r²SCAN predicts that delta-Ni2Al3 in P-3m1 has a reflection dip wavelength λ_dip of 460 nm and a dip reflectivity R_dip of 37 %.

r²SCAN predicts that LiCu6Al6 in Immm has a reflection dip wavelength λ_dip of 520 nm and a dip reflectivity R_dip of 58 %.

r²SCAN gives SrScPt2 in R-3m a reflection dip wavelength λ_dip of 630 nm and a dip reflectivity R_dip of 49 %.

r²SCAN gives Hf2NbBi in P4/mmm a reflection dip wavelength λ_dip of 510 nm and a dip reflectivity R_dip of 47 %.